DFT results

Formula & Symmetry & System & Method & Remark & Result \\
\hline
Cd3ZnTe4 & P-43m & - & GGA-PBEsol & without LO-TO splitting & maximum zone-center phonon frequency (no LO-TO splitting) 166 1/cm \\
La2AgAu & Amm2 & - & vdW-DF-C09 & doubtful: it includes the strain energy of another functional's geometry & formation energy per atom -0.48 eV atom⁻¹ \\
Tl2FBr & R-3m & - & SevenNet-l3i5 (machine-learned potential) & - & VRH shear modulus G 6.18 GPa; Young's modulus (Voigt–Reuss–Hill average) 16.79 GPa; elastic tensor component C$_{11}$ 24.72 GPa; elastic tensor component C$_{12}$ 16.50 GPa; elastic tensor component C$_{13}$ 16.36 GPa; elastic tensor component C$_{33}$ 30.75 GPa \\
Ag3In & P63/mmc & - & r²SCAN & - & mass density 9.928 g/cm^3; average nearest-neighbor distance 2.941 Å; a 5.934 Å; c-axis lattice parameter 4.809 Å; average Ag-site bond length (12 nearest neighbors) 2.958 Å \\
Ni$_{2}$C & P$\bar{6}$2m, no. 189 & - & AM05 & - & near-Fermi-level density of states (DOS, window half-width ≈ 0.2 eV) 0.386 states/eV per atom \\
Mg$_{2}$ZrTiN$_{4}$ & P2/m, no. 10 & - & TASK & doubtful & m$_{e}$* 0.45 m₀ \\
Co$_{2}$Fe$_{3}$ & C2/m, no. 12 & -1.2% biaxial strain in the (001) plane & r²SCAN & - & magnetization M 2.39 μB/atom \\
MnPt$_{8}$ & I4/mmm, no. 139 & +4.5% shear strain between [100] and [001] & GGA-PBEsol & without LO-TO splitting & maximum zone-center phonon frequency (no LO-TO splitting) 222 1/cm \\